amorphous Ga-Zn-O with Ga:Zn = 5:1, Ga atom (neighbours O at 1.80, 1.86 and 1.91 Å; H at 1.66 Å; nearest metal Ga at 2.95 Å; 1.6 Å from the defect) at an O vacancy holding one H (charge +1; as H on metal; the missing O was bonded to 3 Ga; nearest metals Ga at 1.6 Å, Ga at 1.9 Å, Ga at 3.0 Å, Ga at 3.2 Å and Ga at 3.6 Å) / HSE06 on r2SCAN geometries (remark: such values missed their lab check; a learned potential made the glass; includes a lasting rearrangement of the glass) / quadrupole coupling C_Q of ⁷¹Ga -28.1 MHz / field-gradient asymmetry η 0.47
amorphous In-Ga oxide (In:Ga = 1:2), Ga atom (bonded to 4 O at 1.82 to 1.96 Å), defect-free, quenched sample 8 / LAK on r2SCAN geometries (remark: such values missed their lab check; a learned potential made the glass) / quadrupole coupling C_Q of ⁷¹Ga 25.2 MHz